First-principles data

r²SCAN+rVV10 gives Hf0.5Zr0.5O2 with the monoclinic P21/c crystal structure (zero stress, one Hf16Zr16O64 special quasirandom structure (SQS)) a Z*(Hf), mean of 5.18 e, a Z*(Zr), mean of 5.26 e and a Z*(O), mean of -2.61 e. r²SCAN+rVV10 predicts that tetragonal (P42/nmc) HfO2 (stress-free) has a Z*(Hf), mean of 5.28 e and a Z*(O), mean of -2.64 e. r²SCAN+rVV10 predicts that t-phase (P42/nmc) HfO2 with an uncompensated O-vacancy concentration of 6.25% of O sites (relaxed lattice, Hf32O60 simulation cell) (remark: the tetragonal cell is distorted, and is tetragonal only on average) has a Z*(Hf), mean of 5.07 e and a Z*(O), mean of -2.70 e. r²SCAN+rVV10 predicts that N-doped tetragonal (P42/nmc) Hf0.5Zr0.5O2 with N on 3.12% of anion sites and charge-compensating O vacancies on 1.56% of O sites (zero stress, one Hf16Zr16O61N2 special quasirandom structure (SQS)) has a Z*(Hf), mean of 5.29 e, a Z*(Zr), mean of 5.37 e, a Z*(O), mean of -2.69 e and a Z*(N), mean of -3.29 e. r²SCAN+rVV10 predicts that monoclinic (P21/c) Hf0.5Zr0.5O2 with Se on 3.12% of the anion sites (stress-free, one quasi-random Hf16Zr16O62Se2 cell) has a Z*(Hf), mean of 5.24 e, a Z*(Zr), mean of 5.24 e, a Z*(O), mean of -2.65 e and a Z*(Se), mean of -1.81 e. r²SCAN+rVV10 gives monoclinic HfO2 (P21/c) with uncompensated O vacancies on 3.12% of O sites (coherent with the polar phase's (111) plane at -2% biaxial strain, in its own energetically preferred orientation, Hf32O62 simulation cell) (remark: the monoclinic phase is strongly distorted) a Z*(Hf), mean of 5.08 e and a Z*(O), mean of -2.62 e. r²SCAN+rVV10 predicts that monoclinic Hf0.5Zr0.5O2 (P21/c) with uncompensated O vacancies on 3.12% of O sites (polar-phase (111) in-plane lattice, ε∥ = +2%, this phase in its lowest-energy epitaxial orientation, single quasirandom Hf16Zr16O62 supercell) has a Z*(Hf), mean of 5.30 e, a Z*(Zr), mean of 5.01 e and a Z*(O), mean of -2.66 e. r²SCAN+rVV10 predicts that polar orthorhombic (Pca21) Hf0.5Zr0.5O2 with S on 3.12% of the anion sites (zero stress, one Hf16Zr16O62S2 special quasirandom structure (SQS)) has a Z*(Hf), mean of 5.23 e, a Z*(Zr), mean of 5.35 e, a Z*(O), mean of -2.67 e and a Z*(S), mean of -1.94 e.